According to r²SCAN, F interstitial in 1:1:2 (In:Ga:Zn) amorphous In-Ga-Zn oxide (charge -1, as a fluoride ion, with F bonded to Zn at 2.18 Å, Zn at 2.19 Å, In at 2.35 Å, Zn at 2.37 Å) (remark: a learned potential made the glass) has a highest harmonic wavenumber of the defect's atoms, with the host held of 297 cm-1 and a Bader charge of that F of -0.81 e. According to r²SCAN, O interstitial in an amorphous In-Zn mixed oxide (In:Zn = 5:1 by moles of metal) (charge -2, as an oxide ion, with O bonded to In at 2.05 Å, In at 2.06 Å, In at 2.12 Å) (remark: a learned potential made the glass) has a highest harmonic wavenumber of the defect's atoms, with the host held of 670 cm-1 and a Bader charge of that O of -1.30 e.